Simulation summary

[PBEsol] AgNiZn4 in C2/m, (100) surface plane, slab thickness = 12.9 Å: γ_surf = 1.05 J/m2
[PBEsol] Mo4RhV5 in P4/mmm, (110) surface plane, slab thickness = 8.6 Å: γ_surf = 2.85 J/m2
[HISS] Ni7Zn3 in C2/m, (010) surface plane, slab thickness = 5.4 Å (remark: doubtful: it includes the strain energy of another functional's geometry): γ_surf = 1.04 J/m2
[PET-OMAD-S (machine-learned potential)] Ca2YZn3 in P4/mmm, (110) surface plane, slab thickness = 7.6 Å: γ_surf = 0.77 J/m2
[PBEsol] CN4Y5 in R-3m, (11-20) surface plane, slab thickness = 6.9 Å: γ_surf = 2.08 J/m2
[SevenNet-0+D3(BJ) (machine-learned potential)] InNaO6Si2 clinopyroxene, (001) surface plane, slab thickness = 10.3 Å: γ_surf = 1.36 J/m2
[PBEsol] Bi2O6Sr in P-31m, (11-20) surface plane, slab thickness = 11.2 Å: γ_surf = 1.01 J/m2
[HSE06] Hf3Lu4O12 in P-1, (001) surface plane, slab thickness = 12.4 Å: γ_surf = 1.73 J/m2